First-principles data

When the first transition state in the aqueous cleavage of the Si-Si bond of SiH2(SiH3)-SiH3 (a cluster model of silicon) by HF2⁻ (3 further explicit waters, etchant at 1 mol/L, associative path; at this point: Si-F forms and 2 H transfers) is calculated with ωB97M-V/SMD//B3LYP-D4, the Wiberg bond index of the Si–Si bond to the leaving group is 0.99, the net atomic charge of the silicon centre from intrinsic atomic orbitals is 0.40 e, the net atomic charge of the leaving Si from IAO population analysis is 0.36 e and the Wiberg bond index of the forming Si–F bond is 0.17.

When adsorbed CH3CHCHCH2 on Ru(10-11) is calculated with optB88-vdW//rev-vdW-DF2 (remark: the same calculation in rev-vdW-DF2 missed its lab check), the formation energy referenced to gas-phase CH4 and H2 is 1.92 eV.

We ran LAK on r2SCAN geometries on a Ga atom (neighbours O at 1.90, 1.92 and 1.92 Å; nearest metal Ga at 3.11 Å; 1.74 Å from the defect) with the most spin in its sphere at an O vacancy (charge +1; the missing O was bonded to 3 Ga; nearest metals Ga at 1.7 Å, Ga at 2.7 Å, Ga at 2.7 Å, Ga at 3.2 Å and Ga at 3.3 Å) in amorphous oxide of In and Ga in the atomic ratio 1:5 (remark: not checked against measurements; a learned potential made the glass; the isotropic part lacks core polarization; this form is never the stable one in HSE06) and found that its isotropic ⁶⁹Ga hyperfine interaction A_iso is 4158 MHz, its smallest-magnitude principal value of the ⁶⁹Ga hyperfine tensor is 4083 MHz, its principal ⁶⁹Ga hyperfine coupling constant of intermediate magnitude is 4084 MHz and its ⁶⁹Ga hyperfine tensor eigenvalue of greatest magnitude is 4308 MHz.

We ran r2SCAN+rVV10 on Ca-substituted Pbca Hf0.5Zr0.5O2 (antipolar orthorhombic), Ca/(all cations) = 3.12%, compensating O vacancy site fraction = 1.56% (on a (111) polar-phase template at +2% epitaxial strain, in its own energetically favored orientation, one Zr16Hf15CaO63 quasirandom configuration) (remark: not checked against measurements) and found that its smallest pseudocubic lattice constant is 5.076 Å, its intermediate pseudocubic lattice constant is 5.123 Å and its longest pseudocubic axis is 5.295 Å.

We ran rev-vdW-DF2 on the reaction Pt(CH2CHCH2)* → Pt(CH2CHCH)* + H* on Pt(111) (remark: the barrier may be too low, as DFT didn't follow the whole path) and found that its breaking C-H bond distance at the TS is 1.49 Å, its magnitude of the imaginary vibrational wavenumber at the saddle point, slab kept rigid is 694 cm-1, its Q_ads^TS (Bader, net) is 0.14 e and its zero-point energy contribution to the forward activation barrier is -0.14 eV.

We ran DFT-r2SCAN on an additional Ru atom in organosilicate glass (SiCOH) containing one CH3 group for every three Si (in charge state 0, mean value across supercells) (remark: the glass is a bond-switching model; a saddle is unconfirmed) and found that its Ru Bader charge, transition-state configuration of migration is 0.27 e, its M_tot (migration transition state) is 0.7 μB, its NN distance of Ru (migration transition state, TS) is 1.69 Å and its E_strain(TS) of the amorphous host, migration is 3.87 eV.

When gadolinium-doped wurtzite Al0.67Sc0.33N (12.5% of cation sites) (σ = 0, Al26Sc16Gd6N48 SQS (one configuration), lowest path found for P reversal of 48 f.u., no constraint on the path) is calculated with DFT-r2SCAN (remark: not checked against measurements), the ferroelectric switching energy barrier is 53.3 meV per formula unit.

We ran rev-vdW-DF2 on adsorbed MoO2Cl2 on β-phase Mo2N(001) with a mixed Mo–N termination (remark: this method missed its lab check) and found that its adsorption energy E_ads (negative = bound) is -5.44 eV and its formation energy (reference phases: Mo(s), HCl(g), H2O(g), H2(g)) is -5.95 eV.

When gaseous IrO2F⁻ (doublet, anion of: fluorodioxoiridium) is calculated with ωB97X-D3(BJ), the zero-point energy correction is 0.194 eV.

We ran PBEsol ΔSCF on r2SCAN+rVV10 geometries on a surface Al atom (bonded to 6 Al, and to N of the adsorbate; 0.3 Å above the adsorbate-free surface's top heavy atom) beside the adsorbed product of the step SiMe3* → SiMe2* + Me* (earlier: SiMe3(NMe2) dissociates at its bond to NMe2) on uncovered (111) face of aluminum (adsorption density 0.91 nm⁻²) (remark: its lab check passed, but had no case like this; the product may have lower forms) and found that its Al 2p3/2 binding energy (referenced to the Fermi level, calibrated to one measured line) is 72.98 eV and its Al 2p3/2 core-level shift with respect to the substrate line is 0.34 eV.

When B–C bond cleavage (BC* → B* + C*) on the Al termination of RuAl(100) is calculated with optB88-vdW//rev-vdW-DF2 (remark: the same calculation in rev-vdW-DF2 missed its lab check), the E_TS − E_IS, with the adsorbed reactant as initial state is 2.18 eV.

When the reaction SiH4(g) → SiH3* + H* (dissociative adsorption) at the two atoms of one dimer (bare Si and bare Si) on clean Ge(001)-(2×1) with a top layer of Si (in-plane supercell area 2.56 nm²) is calculated with r2SCAN+rVV10, the zero-point energy correction to the activation energy from the adsorbed state is -0.02 eV, the ZPE contribution to the saddle-point energy relative to the separated reactants is 0.02 eV, the zero-point energy correction to the adsorption energy before reaction is 0.04 eV and the zero-point vibrational energy (ZPVE) correction to the reaction energy of the product relative to the separated reactants is 0.05 eV.

We ran harmonic transition-state theory on optB88-vdW//rev-vdW-DF2 on the surface reaction Al(N(CH3)2)(Cp)(ads) → Al(Cp)(ads) + N(CH3)2(ads) on CoAl(110) with Al/Co termination (remark: the same calculation in rev-vdW-DF2 missed its lab check on barriers) and found that its log10 of the forward rate constant in s⁻¹ at 200 °C is 2.8, its log10 of the forward rate constant in s⁻¹ at 300 °C is 4.7, its log10 of the forward rate constant in s⁻¹ at 400 °C is 6.0 and its log₁₀(k_−1/s⁻¹), reverse step, per site with θ = 1 for each reacting adsorbate, T = 300 °C is 6.4.

When interstitial H in amorphous InGaZnO4 of low density (5.24 g/cm³) (168-atom sample no. 4) is calculated with HSE06 + transition-state theory with r2SCAN prefactors (remark: a learned potential made the glass; the activation energy is too high, to judge by measurements), the log10 of the defect diffusion coefficient in cm²/s at 100 °C, with the Fermi level at the CBM and trapping at charge -1 is -18.8, the log10 of the defect diffusion coefficient in cm²/s at 200 °C, with the Fermi level at the CBM and trapping at charge -1 is -15.4, the log10 of the defect diffusion coefficient in cm²/s at 300 °C, with the Fermi level at the CBM and trapping at charge -1 is -13.1 and the log10 of the defect diffusion coefficient in cm²/s at 400 °C, with the Fermi level at the CBM and trapping at charge -1 is -11.6.

When the dissociative (e,2e) reaction of gas-phase SeO yielding Se⁺ and atomic O is calculated with B2GP-PLYP-D3(BJ)//ωB97X-D3(BJ) (remark: not checked against measurements), the 0 K thermochemical limit for the reaction is 13.97 eV.

When the bcc Mo(110)/N/bcc Mo(110) junction with 7.1 N atoms per nm² (bottom-up layer sequence, 0° between close-packed rows) is calculated with r2SCAN + Landauer transport (remark: this method missed its lab check on sharp joins of pure metals; an idealized interface), the specific resistance (resistance × area) is 0.879 fΩ m², the mean electron reflectance is 50.4 % and the Landauer G/A is 0.5737 ×10¹⁵ S/m².

When As replacing Ga (AsGa) in gallium phosphide (GaP) (charge state +2) is calculated with DFT-r2SCAN, the radial distance R of the 4 nearest P atoms from As is 2.36 Å and the longitudinal force constant Φ_L(As–P) for the 4 P atoms nearest to As is 5.6 eV/Å².

We ran transition-state theory on r2SCAN-D4//ωB97M-V on the gas-phase reaction Ti(iBu)4 → TiH(iBu)3 + Me2C=CH2 (remark: not checked against measurements; the saddle lies below the separated products) and found that its log10 k∞ (s⁻¹) at 200 °C is -0.4, its log10 k∞ (s⁻¹) at 300 °C is 1.8 and its log10 k∞ (s⁻¹) at 400 °C is 3.5.

We ran DFT-HSE06 on P migration by the interstitial mechanism in wurtzite BeO (P63mc) (path: the lowest for long-range travel, charge -1) (remark: a rival form or path lies close; not checked against measurements) and found that its activation volume for migration (positive when the barrier increases with pressure) is 0.9 Å^3, its slope of migration energy vs. tensile biaxial strain in the (001) plane is -73 meV/%, its lowest (signed) strain coefficient of the migration energy among orientations, under uniaxial tension along [100] is -75 meV/% and its (∂E_m/∂ε)_max over orientations, uniaxial stress along [100], tension positive is 12 meV/%.

When the reaction cyclo[CH(SiCl)CHCHCHCH]* → (Cp)* + SiCl* on Si/Ti-terminated C54-TiSi2(131) (axes a < b < c) is calculated with rev-vdW-DF2 (remark: not checked against measurements), the energy change of the surface reaction, each species adsorbed on its own is -0.97 eV.

We ran DFT-PBEsol on monoclinic (P21/c) Hf0.25Zr0.75O2 with uncompensated vacancies on 6.25% of the O sites (stress-free, one quasi-random Zr24Hf8O60 cell) (remark: not checked against measurements) and found that its ΔE relative to the polar Pca2_1 phase is -39.9 meV per formula unit.

We ran HISS on interstitial O in amorphous In-Ga-Zn oxide (In:Ga:Zn = 5:1:3) (at a site where it rests at charge 0 as a peroxide ion, with O bonded to Ga at 1.92 Å, In at 2.46 Å, In at 2.61 Å, and O bonded to Zn at 2.11 Å, In at 2.15 Å) (remark: a learned potential made the glass; not checked against measurements, and a related check on crystals missed; a single hole may be bound too weakly; one site in one model) and found that its effective correlation energy U_eff is -0.16 eV.

When an O atom (in CHCl2HfO2; bonded to C and Hf; one of 2 alike) of the adsorbed product of the step O-HfCl3* + HCOOH → O-HfCl2(O2CH)* + HCl (earlier: HfCl4 binds at O-H and loses Cl as HCl) on α-cristobalite SiO2(101) with 4.9 single silanols per nm² (coverage 0.61 per nm²) is calculated with r2SCAN+rVV10 (remark: the product may have lower forms), the internuclear distance of the oxygen-carbon bond is 1.25 Å, the internuclear distance of the oxygen-hafnium bond is 2.27 Å and the height relative to the topmost heavy atom of the surface before adsorption is 2.6 Å.

When the surface reaction Co(CH2CHCH2)(CO)3_ads → Co(CH2CHCH2)(CO)2_ads + CO_ads on CoSi2(111), Si termination is calculated with rev-vdW-DF2 (remark: this method missed its lab check; an adsorbed state has a lower form, perhaps behind a barrier), the E_TS − E_IS, with the adsorbed reactant as initial state is 0.27 eV.